First-principles data

1. V3Ca5O13 [P6_3/m, No. 176]: HSE electronic dielectric constant 3.23, n 1.80, double refraction 0.028, sub-bandgap reflectance 0.081, electronic contribution to the polarizability 29.5 Å³ per formula unit
2. pyrochlore manganese pyroantimonate: r2SCAN+U square root of the per-axis mean-square displacement (MSD) of Mn at 298 K 0.109 Å, square root of the per-axis mean-square displacement (MSD) of Sb at 298 K 0.052 Å, square root of the per-axis mean-square displacement (MSD) of O at 298 K 0.087 Å
3. Lu2GeO5 [P2_1/c, No. 14]: r²SCAN u_rms(Lu) along a at 298 K 0.067 Å, √⟨u_b²⟩ of Lu at 298 K 0.062 Å, square root of the c-axis mean-square displacement (MSD) of Lu at 298 K 0.069 Å, u_rms(Ge) along a at 298 K 0.064 Å, √⟨u_b²⟩ of Ge at 298 K 0.055 Å, square root of the c-axis mean-square displacement (MSD) of Ge at 298 K 0.068 Å
4. ordered W0.5Mo0.5Se2 [P-6m2, No. 187]: r2SCAN+rVV10 and r2SCAN stiffness coefficient c11 193 GPa, stiffness coefficient c12 46.0 GPa, stiffness coefficient c13 13.7 GPa, stiffness coefficient c33 43.6 GPa, stiffness coefficient c44 14.2 GPa